Computed values

Formula	Space group	Functional	Calculated electronic band gap [eV]
Rb2TaNbO6	Pm	PBE0@PBE	4.6
Sr2SnPbO6	P4/mmm	DFT-PBE	0.0
AgLi₂Sb	F4̄3m	DFT-PBEsol	0.2
SnHfSr₂O₆	I4/m	HSE06@PBE	6.0